Computed values

[r2SCAN+rVV10] LaMn2SnBi5 (R3m, no. 160) (remark: the magnetic order is undecided): largest atomic moment = 4.10 μB, magnetisation = 0.16 T, size of the spin polarisation at Fermi level = 18 %, lead of parallel spins over the best other order = -45 meV per magnetic atom
[r2SCAN+U+rVV10] BiNi3O6 (C2): largest atomic moment = 1.67 μB, magnetisation = 0.10 T, lead of parallel spins over the best other order = -25 meV per magnetic atom
[r2SCAN+rVV10] CuAuO(SeO3) (P-1, no. 2): largest atomic moment = 0.60 μB, magnetisation = 0.00 T, lead of parallel spins over the best other order = -43.2 meV per magnetic atom
[r2SCAN meta-GGA] CoV3W2Te12 (P3m1, no. 156) (remark: the magnetic order is undecided): largest atomic moment = 1.29 μB, magnetisation = 0.08 T, size of the spin polarisation at Fermi level = 40 %, lead of parallel spins over the best other order = 0.0 meV per magnetic atom